Calculations on a pair of neutral Be and F atoms in vacuum (spin-polarized (unrestricted), lowest state found) with scalar-relativistic r²SCAN yield a ⟨S²⟩ at 0.6 Å of 0.75, a ⟨S²⟩ at 0.7 Å of 0.75, a ⟨S²⟩ at 0.8 Å of 0.75, a ⟨S²⟩ at 0.9 Å of 0.75, a ⟨S²⟩ at 1 Å of 0.75 and a ⟨S²⟩ at 1.1 Å of 0.75.